hexagonal MoP(10-11)/tetragonal CuAlS₂(101) junction
functional: r²SCAN+rVV10
shortest distance across: 2.22 Å
interface dipole: -0.41 eV

P42/mnm MgTa2O6(100) on P4/nmm LaSF(001)
functional: r²SCAN+rVV10 with HSE06 band edges
valence offset (film less substrate): -1.28 eV
conduction offset (film less substrate): 0.81 eV

orthorhombic YF₃(010) covered by tetragonal Nb₃B₂(110)
functional: r²SCAN+rVV10 with HSE06 band edges
remark: this method failed a lab check: a barrier's change between two metals on one substrate
electron barrier: 3.65 eV
hole barrier: 6.67 eV

cubic Rh(111)/rhombohedral MoS₂(0001) junction
functional: r²SCAN+rVV10
remark: this method failed a lab check: work of separation
work of separation: 1.61 J/m²

hexagonal NbN(10-10)/orthorhombic BaH₂(001) junction
functional: r²SCAN+rVV10
remark: this method failed a lab check: work of separation
work of separation: 0.76 J/m²

β-In₀.₂₅Ga₁.₇₅O₃–β-Al₀.₅In₀.₂₅Ga₁.₂₅O₃ heterointerface, coherently strained to (010)-oriented β-Al₀.₅In₀.₂₅Ga₁.₂₅O₃
functional: a dielectric-dependent hybrid with spin–orbit coupling
electron barrier from the first layer into the second: 0.440 eV
computed first layer's gap: 4.817 eV
computed second layer's gap: 5.135 eV

a-Ga₀.₉Nb₀.₁O₁.₆/GaN
functional: r²SCAN with hybrid band edges
remark: a learned potential made the glass; this method failed a lab check: barrier for electrons
electron barrier: 0.574 eV

I41/amd Mo2N(101) on P-3m1 La2O3(0001)
functional: r²SCAN+rVV10
remark: this method failed a lab check: work of separation
work of separation: 1.75 J/m²

6H-SiC(000-1) with a PtSi overlayer
functional: r²SCAN with HSE06 band edges
remark: this method failed its lab check
electron barrier: 1.38 eV
hole barrier: 1.53 eV

substitutional Tl on Ge or Si sites at the Si₀.₇₅Ge₀.₂₅/Si(110) interface, 1.19×10¹⁴ atoms/cm²
functional: DFT (r2SCAN)
remark: the alloy is an ordered stand-in
segregation energy (from the interior of Si): -0.09 eV
segregation energy (from the interior of Si0.75Ge0.25): 0.02 eV
partition energy (inside Si0.75Ge0.25 less inside Si): -0.11 eV

GaSe(0001) (P6₃/mmc)/orthorhombic AlGaN₂(110) [wurtzite (10-10)] heterojunction
functional: r²SCAN+rVV10 with HSE06 band edges
valence offset (film less substrate): 1.06 eV
conduction offset (film less substrate): -1.53 eV

orthorhombic Pt₂Ge₃(100)/rhombohedral Tl₂O(0001) junction
functional: r²SCAN+rVV10
shortest distance across: 2.82 Å
interface dipole: 0.80 eV